Simulation summary

Q: What does r²SCAN+rVV10, from the optical spectrum give for tetragonal BiIn4Te3 (I4/mmm)?
A: The plasma energy of the free electrons is 6.05 eV.

Task: estimate the DFT (r2SCAN) result for monoclinic Sc6Se2S (P21/c).
Answer: density 4.06 g/cm³, energy above competing phases 64 meV/atom, cohesive energy 4.82 eV/atom and states at Fermi level 0.69 per eV per atom

Task: estimate the DFT (r2SCAN) result for Pd3Ag5 (R-3m).
Answer: ratio of the second-greatest to the greatest of the three principal plasma energies 0.96, share of sunlight that a flat surface absorbs 33 %, transmittance of daylight through a film 10 nm thick 30 %, plasmonic quality −ε1/ε2 at 633 nm 0.46, reflectance at 633 nm 60 % and contrast of the reflectance between polarisations at 633 nm 2 points

Q: What does r²SCAN+U give for orthorhombic CuFeGaO4 (Imma)?
A: The shear modulus is 73 GPa and the Young's modulus is 192 GPa.

Q: What does HSE06+D3 give for tetragonal Cu2BeGeTe4 (I-4)?
A: The calculated least direct gap is 1.23 eV, the density is 6.12 g/cm³ and the energy above competing phases is -10 meV/atom.

Task: estimate the r²SCAN+rVV10 result for the (210) surface of RbClO4 (Pnma).
Answer: surface energy 0.22 J/m²

Task: estimate the DFT (PBEsol) result for tetragonal Sr5Sn3 (I4/mcm) (wavelength: 633, thickness: 10).
Answer: yellowness b* 8, chroma C* 9, share of sunlight that a flat surface absorbs 51 %, transmittance of daylight through a film 10 nm thick 25 %, width of the hyperbolic range of photon energy 0.00 eV and contrast of the reflectance between polarisations at 633 nm 2 points

Task: estimate the DFT (r2SCAN) result for rhombohedral Hf3FeCo8 (R3m).
Answer: shear modulus 78 GPa and Young's modulus 205 GPa

Q: What does r²SCAN+rVV10, from the Fermi surface give for tetragonal BaCu2As2 (I4/mmm)?
A: The mean plasma frequency is 4.23 eV.

Task: estimate the DFT (r2SCAN) result for orthorhombic BiMoO4 (Cmcm).
Answer: formation energy -1.83 eV per atom

Task: estimate the r²SCAN+rVV10 result for monoclinic Sn2MoO5 (P21/c).
Answer: shear modulus 17 GPa and Young's modulus 42 GPa

Task: estimate the r²SCAN+rVV10 result for hexagonal AlS (aluminum monosulfide) (P63/mmc).
Answer: lattice thermal conductivity along a at 300 K by the Boltzmann equation in r2SCAN 57.30 W/(m K), lattice thermal conductivity along b at 300 K by the Boltzmann equation in r2SCAN 57.30 W/(m K), free path beyond which half of the heat is carried at 300 K by the Boltzmann equation in r2SCAN 114.1 nm, mean lattice thermal conductivity with one isotope of each element at 300 K by the Boltzmann equation in r2SCAN 40.05 W/(m K), share of the heat-carrying phonons' scattering that is by four-phonon collisions at 300 K by the Boltzmann equation in r2SCAN 11.1 % and lattice thermal conductivity in its best direction at 300 K by the Boltzmann equation in r2SCAN 57.30 W/(m K)

Q: What does r²SCAN+rVV10 give for the (001) surface of tetragonal RbPrTe4 (P4/nbm)?
A: The surface energy is 0.35 J/m².

Task: estimate the DFT (PBEsol) result for orthorhombic WMn2B4 (Immm).
Answer: bulk modulus 320 GPa

Task: estimate the DFT (r2SCAN) result for trigonal NaTi2N3 (P-3m1).
Answer: density 4.20 g/cm³ and cohesive energy 5.64 eV/atom

Q: What does r²SCAN with the coupling to phonons give for Pd3Se2 (R32)?
A: The Sommerfeld coefficient γ in r2SCAN, with any correction for spin-orbit coupling is 5.43 mJ/(mol K²).

Task: estimate the Meep, on r²SCAN result for tetragonal YPd4 (P4/m).
Answer: wire-grid extinction ratio at 365 nm 30.1 dB and wire-grid transmittance at 365 nm 67 %

Task: estimate the hybrid DFT (HSE06) result for Na2Ti12O25 (P1).
Answer: density 3.53 g/cm³ and energy above competing phases 11 meV/atom

Task: estimate the DFT (r2SCAN) result for rhombohedral ZnSiF6 (zinc fluorosilicate) (R-3).
Answer: bulk modulus 39 GPa

Task: estimate the DFT (r2SCAN) result for BaMn2Sb2 (I4/mmm).
Answer: formation energy -0.75 eV per atom

Q: What does r²SCAN, harmonic give for SrAg (Cmcm)?
A: The lowest optical phonon at Γ (negative if imaginary) by r2SCAN is 75 cm⁻¹, the highest phonon at Γ without the LO shift by r2SCAN is 122 cm⁻¹, the lowest phonon among the waves that double the cell (negative if imaginary) by r2SCAN is 39 cm⁻¹, the most imaginary phonon (negative, or 0 if there is none) by r2SCAN is 0 cm⁻¹, the top of the phonon spectrum by r2SCAN is 123 cm⁻¹ and the mean phonon frequency by r2SCAN is 83 cm⁻¹.

Task: estimate the Boltzmann equation in r²SCAN result for La3ScO6 (Ia-3) (temperature: 300, grain: 20).
Answer: mean lattice thermal conductivity at 300 K by the Boltzmann equation in r2SCAN 2.62 W/(m K), lattice thermal conductivity in its worst direction at 300 K by the Boltzmann equation in r2SCAN 2.62 W/(m K), ratio of the best direction's lattice thermal conductivity to the worst's at 300 K by the Boltzmann equation in r2SCAN 1.00, mean width of the phonons, as a share of their frequency, at 300 K by the Boltzmann equation in r2SCAN 4.75 %, share of the lattice thermal conductivity that is tunnelling between modes at 300 K by the Boltzmann equation in r2SCAN 22.27 % and mean lattice thermal conductivity in r2SCAN at 300 K in grains of 20 nm 1.45 W/(m K)

Q: What does DFT (r2SCAN) give for the (20-1) surface of monoclinic BiTeSe (C2/m)?
A: The surface energy is 0.08 J/m².

Q: What does DFT (r2SCAN) give for La2Ni4ZnGe3 (P4mm)?
A: The volume is 17.4 Å³ per atom.

Q: What does r²SCAN+U give for orthorhombic BaCo(PO4)F (P212121)?
A: The largest atomic moment is 2.58 μB, the magnetisation is 0.00 T and the lead of parallel spins over the best other order is -4 meV per magnetic atom.

Task: estimate the r²SCAN+rVV10 result for WC-type zirconium monotelluride.
Answer: formation energy -1.07 eV per atom

Q: What does DFT (r2SCAN) give for the (11-20) surface of rhombohedral Sr4IrO6 (R-3c)?
A: The surface energy is 0.90 J/m².

Q: What does r²SCAN, harmonic give for stannite-type Cu2HgSnSe4?
A: The lowest optical phonon at Γ (negative if imaginary) by r2SCAN is 36 cm⁻¹, the highest phonon at Γ without the LO shift by r2SCAN is 229 cm⁻¹, the lowest phonon among the waves that double the cell (negative if imaginary) by r2SCAN is 28 cm⁻¹, the most imaginary phonon (negative, or 0 if there is none) by r2SCAN is 0 cm⁻¹, the top of the phonon spectrum by r2SCAN is 234 cm⁻¹ and the mean phonon frequency by r2SCAN is 127 cm⁻¹.

Task: estimate the Boltzmann equation in r²SCAN+rVV10 result for orthorhombic CuHg2AlTe4 (Pmn21).
Answer: share of the lattice thermal conductivity that is tunnelling between modes at 300 K by the Boltzmann equation in r2SCAN 7.90 %, ratio of the best direction's lattice thermal conductivity to the worst's at 300 K by the Boltzmann equation in r2SCAN 1.66, lattice thermal conductivity in its worst direction at 300 K by the Boltzmann equation in r2SCAN 0.83 W/(m K), mean width of the phonons, as a share of their frequency, at 300 K by the Boltzmann equation in r2SCAN 4.37 % and mean lattice thermal conductivity in r2SCAN with dispersion forces at 300 K 1.07 W/(m K)

Q: What does r²SCAN, harmonic give for BiInO3 (Pna21)?
A: The top of the phonon spectrum by r2SCAN is 595 cm⁻¹, the lowest phonon among the waves that double the cell (negative if imaginary) by r2SCAN is 45 cm⁻¹, the ratio of the lowest phonon gap's upper edge to its lower (1 if there is no gap) by r2SCAN is 1, the root-mean-square displacement of In along one axis at 0 K by r2SCAN is 0.0331 Å, the mean frequency of In's vibrations by r2SCAN is 171 cm⁻¹ and the mean force constant of In by r2SCAN is 248 N/m.

Q: What does hybrid DFT (HSE06) give for Na2NpSe3 (C2/m)?
A: The calculated band gap is 2.27 eV.

Task: estimate the PBEsol, with HSE06's band energies result for CaGa2P2 (P63/mmc).
Answer: momentum relaxation time of holes 79 fs, hole mobility along c, where the crystal is tetragonal, trigonal or hexagonal 1200 cm²/(V s), hole mobility from full matrix elements, along the best axis 1200 cm²/(V s), size of the Seebeck coefficient with 10¹⁸ holes per cm³, by that model 270 μV/K, holes' density-of-states mass on HSE06's bands 0.25 mₑ and electron mobility in the basal plane, where the crystal is tetragonal, trigonal or hexagonal 250 cm²/(V s)